We ran r²SCAN on Zr6CrAs2 in P-62m (at 5 GPa) and found that its average volume per atom is 18.9 Å^3/atom.